With HSE06-D3(BJ)//r2SCAN+rVV10, we obtain for the reaction Hf* + 4 F* + 2 H(Me2amd)(g) → Hf vacancy + HfF2(Me2amd)2(g) + 2 HF(g) (Me2amd = N,N'-dimethylacetamidinate) at a top Hf atom (originally bonded to 6 F; already out on the surface, 6.3 Å from its lattice site) on fluorinated monoclinic HfO₂(1̄11) surface at a F coverage of 18.3 nm⁻² (rebuilt surface structure, A_cell = 1.31 nm²) (remark: r2SCAN+rVV10 missed its lab check on which materials etch; the surface has many rebuilt forms, and lower ones may exist; the surface is metastable, as it has a lower form) an overall reaction energy, normalized per atom removed of 2.99 eV.